With r2SCAN meta-GGA, we obtain for a (101̄0)-cut slab of Hf₆Sn₂Ge (thickness ≈ 13 Å, indices referred to the ordered cell) a computed E_gap of 0.00 eV.
With MVS, we obtain for the B2 ZrCo (110) surface (Pm3̄m) (6.7 Å slab) (remark: not the ground state) a magnetic moment of 0.15 μB per atom.
With LAK, we obtain for Sn substituting for As (next to 4 Al) in InAl3As2Sb2 (P3m1) (1 in 8) (remark: doubtful: it includes the strain energy of another functional's geometry) a ΔE_sub of 1.74 eV.
With MACE-MPA-0 (machine-learned potential), we obtain for Zn3Se2Te (I-4m2) an atomic volume of 25.7 Å^3/atom.